First-principles data

Y₃C₃SBr in C2/m, monoclinic by r²SCAN+rVV10 => heat of formation -1.27 eV atom⁻¹